Within RPBE, MeSH adsorbed on bare θ-TaN(0001), ending in Ta (coverage 1.12 × 10¹⁴ cm⁻², molecular state) (remark: the surface is metastable, as it has a lower form; at best metastable, as a reacted form is lower in r2SCAN+rVV10) is found to have a shortest bond from adsorbate S to surface Ta of 2.50 angstrom.

the aqueous cleavage of the Si-O bond of Si(CH3)3-OSi(OH)3 (a cluster model of a silylated oxide or low-k film) by water (helped by HF) (3 extra explicit H2O, [etchant] = 1 M, direct route, no adduct) was studied in LC-ωPBE-D3(BJ)/SMD//B3LYP-D4 (remark: this method missed its lab check), where its ΔG of the reactant complex vs. separated reactants (25 °C) equals 24.2 kJ mol⁻¹, its Gibbs energy of the transition state relative to the separated reactants (Si-O forms, Si-O breaks and H transfer, 25 °C) equals 108.1 kJ/mol and its ΔGPC relative to isolated reactants (T = 25 °C) equals 42.7 kJ mol⁻¹.

Within RPBE on rescaled r²SCAN geometries (VASP), La on Ag's site at the intrinsic stacking fault on (111) in Ag (space group Fm-3m) (relative to its site in the bulk) (remark: not checked against measurements) is found to have a segregation energy in a hexagonally stacked layer 1.2 Å from the fault centre of -0.028 eV and a site energy ΔE in a cubic (ABC) stacking environment, 3.6 Å from the central plane of the planar defect of -0.013 eV.

An O atom (bonded to 2 In and 1 Ga; 2.85 Å from the defect) at interstitial H (charge +1; as a hydroxyl; nearest metals In at 2.5 Å, Zn at 2.6 Å, In at 2.8 Å, In at 2.8 Å and Zn at 2.8 Å) in amorphous phase of In-Ga-Zn-O with 3:1:1 cation stoichiometry was studied in r²SCAN (remark: such values missed their lab check; a learned potential made the glass; includes a lasting rearrangement of the glass), where its ¹⁷O QCC (C_Q) equals 2.68 MHz and its asymmetry parameter η of the electric field gradient tensor equals 0.20.